First-principles data

Task: estimate the TASK result for oxygen vacancy (V_O) close to the interface between amorphous ZrO$_{2}$ and amorphous Al$_{2}$O$_{3}$ (z = 0.9 Å into amorphous Al$_{2}$O$_{3}$, with z = 0 at interface 1) (remark: one site in one model; a metastable level in HSE06; includes a wider rearrangement of the stack; the same calculation in HSE06 missed its lab check).
Answer: E(+1/0) − E$_{V}$, with E$_{V}$ of amorphous ZrO$_{2}$ 3.53 eV